DFT results

Q: What does DD-RSH-CAM give for Ba on B's site in cubic BAs (F-43m)?
A: The shortest Ba–As bond length, q = +1 is 2.57 Å, the magnitude of the Ba displacement from its lattice site for defect charge +1 is 0.94 Å, the shortest Ba–As bond length, q = 0 is 2.62 Å, the magnitude of the Ba displacement from its lattice site for defect charge 0 is 0.94 Å, the shortest Ba–As bond length, q = -1 is 2.68 Å and the magnitude of the Ba displacement from its lattice site for defect charge -1 is 0.93 Å.